{"formula": "cubic Cu3Co", "sg": "Fm-3m, no. 225", "xc": "GGA-PBE", "remark": "not the ground state", "mean atomic volume [Å^3/atom]": 11.8}
{"formula": "Cs2Pb2Br3I3", "sg": "Pmmm", "xc": "SevenNet-0 (machine-learned potential)", "mean atomic volume [Å^3/atom]": 47.9}
{"formula": "BeNi", "sg": "Pm-3m", "xc": "GGA-PBEsol", "DOS within ~0.2 eV of EF [states/eV per atom]": 0.482, "average Fermi velocity [10⁵ m/s]": 4.303}
{"formula": "monoclinic Nb2CN", "sg": "Pm, no. 6", "xc": "r²SCAN", "DOS within ~0.4 eV of EF [states/eV per atom]": 0.342}